Calculated properties

crystal  case  method  remark  result
gas-phase reaction Mo(CO)5(PMe3) → Mo(CO)4(PMe3) + CO  -  r2SCAN-D4//PBE0-D3(BJ)  this method missed its lab check  BDE_298 178.1 kJ/mol
non-crystalline InGaZnO4 carrying 6.9 OH per nm² of surface  surface O atom (bonded to H and Ga, and to Zr of the adsorbate; donating an H bond to O; 0.5 Å below the adsorbate-free surface's top heavy atom) beside reacted ZrCp(NMe2)3 (turned into C11H24N3Zr (with H from the slab, on Ga and O)), adsorbed at an areal density of 0.86/nm²  PBEsol ΔSCF on r2SCAN+rVV10 geometries  its lab check passed, but had no case like this; one small patch, and a learned potential made the glass; the surface is metastable, as it has a lower form; other products may be lower  O 1s XPS binding energy referred to the vacuum level of the surface before adsorption and calibrated to a single measured peak 536.51 eV; O 1s binding energy shift relative to the substrate peak 1.86 eV
amorphous In-Ga-Zn-O (In:Ga:Zn = 3:1:1)  O atom (bonded to 1 In, 1 Ga and 1 Zn; 3.54 Å from the defect) at an O vacancy holding one H (charge +1; as H on metal; the missing O was bonded to 2 In and 2 Zn; nearest metals Zn at 1.8 Å, In at 2.2 Å, Zn at 2.6 Å, In at 3.1 Å and Ga at 3.1 Å)  r2SCAN  not checked against measurements; a learned potential made the glass; without the cell's charged background, about 0.2 eV higher per unit of positive charge; with the core hole its sign may differ  initial-state O 1s core-level binding energy shift relative to the O average in the defect-free film 0.32 eV; O 1s binding energy shift in the initial-state approximation, relative to the same atom without the defect -0.08 eV
[Ru(OH)2(H2O)4]⁺(aq)  oct., spin mult. 2  B3LYP-D4/C-PCM with 12 explicit outer waters  -  mean ruthenium–oxygen distance for coordinated OH⁻ 1.989 angstrom; average Ru–O distance to the coordinated water molecules 2.108 angstrom; mean number of H-bonds donated by the solute to the outer waters 9; avg. no. of H-bonds accepted from outer H₂O 5
elementary step Al(N(CH3)2)3* + TiBr4* → Al(N(CH3)2)3Br* + TiBr3* over Al3Ti(110) with Al termination  -  harmonic transition-state theory on RPBE//rev-vdW-DF2  the program warned about an electronic state  200 °C forward rate constant per site at unit coverages, log10(k/s⁻¹) 0.7; 300 °C forward rate constant per site at unit coverages, log10(k/s⁻¹) 2.9; 400 °C forward rate constant per site at unit coverages, log10(k/s⁻¹) 4.4; log10 k_b (s⁻¹ per site, unit coverages) at 300 °C 8.0
amorphous WO3 with an OH density of 4.1 nm⁻², as a model of native W oxide  MoO2Cl2 adsorbed, 1.46 nm² of surface per supercell  transition-state theory on rev-vdW-DF2//r2SCAN+rVV10  not checked against measurements; one patch of a glass that a learned potential made  Arrhenius parameter E_a of molecular desorption at 250 °C 0.43 eV; base-10 logarithm of the rate constant for desorption of the intact molecule in s⁻¹ at 150 °C 11.8; base-10 logarithm of the rate constant for desorption of the intact molecule in s⁻¹ at 250 °C 12.8
amorphous Ga-Zn mixed oxide with a molar Ga-to-Zn ratio of 1:1  O atom (neighbours Ga at 1.87 Å (which has 4 O), Ga at 1.89 Å (3 O), Zn at 1.94 Å (4 O); 3.09 Å from the defect) at an O vacancy (charge +1; the missing O was bonded to 2 Ga and 1 Zn; nearest metals Ga at 1.8 Å, Zn at 2.5 Å, Ga at 2.7 Å, Zn at 3.6 Å and Ga at 3.7 Å)  r2SCAN  not checked against measurements; a learned potential made the glass; this form is never the stable one in HSE06  isotropic ¹⁷O hyperfine constant a_iso -74.2 MHz; smallest-magnitude principal value of the ¹⁷O hyperfine tensor -65.0 MHz; principal value of A(¹⁷O) with the second-largest magnitude -65.2 MHz; oxygen-17 principal hyperfine parameter A of largest magnitude -92.5 MHz
clean Co(0001)  reaction CoCp2 → C10H9Co* + H* (by C-H scission; CoCp2 = bis(cyclopentadienyl)cobalt), 0.84 nm² of surface per supercell  r2SCAN+rVV10  -  Bader charge of the reacting Co atom at the transition state 0.02 e; Bader charge of the reacting C atom at the transition state -0.22 e; Bader charge of the reacting H atom at the transition state -0.04 e